DFT results

PBEsol + spin-orbit coupling gives Ca4Ir7Sb6 in Im-3m a room-temperature resistivity of 120 uOhm cm. r²SCAN gives indium orthoniobate in C2/m, no. 12 (at 600 K) a frequency below which phonons contribute 50% of κ_L in 100 nm grains of 87 cm⁻¹ and a frequency below which phonons contribute 90% of κ_L in 100 nm grains of 501 cm⁻¹.